Computed values

Mo3VTe8 (Imm2) was studied in DFT-LDA, where its N(E) within ~0.4 eV of E$_{F}$ equals 0.408 states/eV per atom.
Within optPBE-vdW, Ti$_{2}$NbNi$_{3}$Cu$_{3}$Al$_{3}$ (No. 44) (pressure: 5 GPa) is found to have a N(E) within ~0.4 eV of E$_{F}$ of 0.377 states/eV per atom.
Within vdW-DF2, Ba2SrCu3As3 (R32) (+0.5% uniaxial strain along [11-20]) is found to have a N(E) within ~0.4 eV of E$_{F}$ of 0.275 states/eV per atom.
Within HSE06 hybrid DFT, Ru$_{3}$CoCu$_{6}$Al$_{2}$ (No. 8) is found to have a N(E) within ~0.4 eV of E$_{F}$ of 0.334 states/eV per atom, a DOS spin polarization near E$_{F}$ of -12.79 % and a largest single-site spin moment (m$_{max}$) of 2.230 μ_B.